PBEsol run on ordered Mg0.5Cd0.5Se (R-3m, no. 166) finished: B0 = 68 GPa
PBEsol run on Co3RuAl4 (Im-3m, no. 229) finished: B0 = 200 GPa
PET-OMAD-S (machine-learned potential) run on RuWMo2 (Fm-3m) finished: B0 = 279 GPa
PET-OMAD-S (machine-learned potential) run on WZ indium phosphide finished: B0 = 63 GPa; vs lab value: InP (F-43m): bulk modulus 72.9 GPa
PBEsol run on antiperovskite Ca3NTl finished: B0 = 53 GPa
PBEsol run on B4Sb3P (P-43m, no. 215) finished: B0 = 118 GPa
r2SCAN run on VW2MoC4 (Pmm2, no. 25) finished: B0 = 360 GPa
PET-OMAD-S (machine-learned potential) run on MgZnSe2 (P-4m2) finished: B0 = 53 GPa